Crystal & Space group & System & Theory & Remark & Result \\
\hline
La₅Ge₄ & No. 12 & - & DFT-r2SCAN & - & near-Fermi-level density of states (DOS, window half-width ≈ 0.2 eV) 0.615 states/eV per atom \\
Ag₂CdGeO₃Se & No. 8 & - & DFT-PBEsol & - & θD from elastic constants 166.2 K \\
Mg₃HgS₃Se & No. 38 & same cell size and shape as Cd₃HgS₃Se & DFT-PBEsol & - & direction-averaged hole mass mh (harmonic mean) 0.436 mₑ; shear modulus (VRH average) 18.12 GPa; Hill-averaged Young's modulus 47.55 GPa; Voigt-Reuss-Hill Poisson ratio ν_VRH 0.312; longitudinal sound velocity vl (polycrystalline) 4.276 km/s \\
SrGe₄Se₄S & No. 71 & - & DFT-HSE06 & - & calculated direct band gap 1.038 eV \\
CrOs3 & Pmmn & - & DFT-HSE06 & - & volume 13 Å³/atom \\
ordered PbS₀.₅Se₀.₅ & No. 31 & - & PET-OMat-S (machine-learned potential) & - & volume 29 Å³/atom \\
U3ReO12 & Im-3m & - & DFT-HSE06 & doubtful & near-Fermi-level density of states (DOS, window half-width ≈ 0.4 eV) 0.214 states/eV per atom; spin polarization near the Fermi level 84.59 % \\
Rb₂Li₂ZrS₄ & No. 21 & - & DFT-HSE06 & - & effective mass of electrons 1.16 mₑ \\
TaPd6Al & P4/mmm & - & EAM (force field) & - & second-order elastic constant C44 57.55 GPa; Voigt-Reuss-Hill Poisson ratio ν_VRH 0.431; longitudinal sound velocity vl (polycrystalline) 3.966 km/s; transverse wave speed cT in a polycrystalline solid 1.378 km/s; θD from elastic constants 187.3 K \\
Fe5Pt2 & C2/m & on the lattice of Fe5Co2 & TM & - & net spin moment 1.7 μB per atom \\
CsNbCl₃ & No. 194 & same cell size and shape as CsVCl₃ & SCAN & doubtful: a missing or small moment may come from starting with too little spin, or none & near-Fermi-level density of states (DOS, window half-width ≈ 0.2 eV) 1.421 states/eV per atom \\
C₆F₈O₄ & No. 2 & -3% uniaxial deformation along [100] & rVV10 & - & E_strain 0.842 meV/atom; tension-positive uniaxial stress -0.757 GPa \\
SrCaPt4Sb4 & P4mm & +4.5% biaxial strain in the (001) plane & DFT-PBEsol & - & calculated E_gap 0.0 eV \\
Mn₄Co₃Ni & No. 38 & - & PET-OMat-S (machine-learned potential) & - & volume 11 Å³/atom \\
PbCdS₂ & No. 156 & - & HSE06@PBE & - & calculated direct band gap 2.506 eV \\
ordered AlP₀.₅As₀.₅ & No. 166 & - & PBE0 & - & calculated E_gap 1.6 eV \\
Rh4CuZnGa2 & P4/mmm & P4/mmm order with 67% unlike pairs & PBEsol+DMFT & - & largest long-lived d-shell local moment in the paramagnetic state 0.091 μB; largest equal-time local magnetic moment of any d shell 1.152 μB; quasiparticle mass enhancement 1/Z 1.141 \\
TiV2Mn & Fm-3m & - & DFT-PBEsol & - & near-Fermi-level density of states (DOS, window half-width ≈ 0.2 eV) 1.385 states/eV per atom; Fermi-surface average of vF 3.656 10⁵ m/s; shear modulus (VRH average) 50.00 GPa; Hill-averaged Young's modulus 138.3 GPa; second-order elastic constant C11 311.3 GPa; second-order elastic constant C12 139.8 GPa \\
O₂BrF & No. 9 & - & HSE06+D3 & doubtful: two programs disagree under rev-vdW-DF2 & a 9.213 angstrom; unit-cell parameter b 5.266 angstrom; lattice parameter c 6.490 angstrom \\
CsRbPdGe₂ & No. 187 & - & DFT-PBEsol & - & density ρ 3.605 g/cm^3; average nearest-neighbour interatomic distance 2.780 angstrom; a 6.028 angstrom; lattice parameter c 6.881 angstrom; mean first-shell distance at the Ge site 2.218 angstrom \\
MgMnCoPt & No. 111 & - & DFT-HSE06 & - & net spin moment 1.4 μB per atom \\
Pb₄H₆Cl₁₀Si₄ & No. 2 & -1.2% uniaxial deformation along [100] & rVV10 & - & E_strain 0.220 meV/atom; tension-positive uniaxial stress -0.234 GPa \\
Sn₂Hg₃Se₂Te₃ & No. 12 & - & r2SCAN-L & doubtful: it includes the strain energy of another functional's geometry & formation energy per atom -0.2 eV per atom \\
Mn₂PdFe₉ & No. 123 & - & SevenNet-l3i5 (machine-learned potential) & - & lowest zone-center optical phonon frequency (negative if imaginary) 76.12 cm^-1 \\